Formula, Case, Method, Remark, Electric quadrupole coupling constant C_Q of the O-17 nucleus [MHz]
amorphous InGaZnO₄ with a low mass density of 4.75 g cm⁻³, "O atom (bonded to 2 In and 1 Ga; 3.20 Å from the defect) at an O vacancy holding one H (charge +1; as H on metal; the missing O was bonded to 3 In; nearest metals In at 2.0 Å, In at 2.2 Å, In at 2.3 Å, Ga at 3.2 Å and Zn at 3.6 Å)", LAK on r²SCAN geometries, such values missed their lab check; a learned potential made the glass, 4.32